DFT results

The reaction O-H* + Ir(MeCp)(chd) → O-Ir(chd)* + MeCpH (Ir(MeCp)(chd) = (1,3-cyclohexadiene)(methylcyclopentadienyl)iridium) on methylated amorphous SiO2 with 2.8 Si-CH3/nm² and 1.4 OH/nm² (model of SiOCH) (1.45 nm² supercell, gas pressure 10 Pa) was studied in transition-state theory on optB88-vdW//r2SCAN+rVV10 (remark: not checked against measurements; one patch of a glass that a learned potential made; the slab may have a lower form), where its Arrhenius desorption energy E_des of the gaseous product, T = 250 °C equals 1.31 eV and its log10 of the desorption rate constant of the gaseous product in s⁻¹ at 250 °C equals 5.8.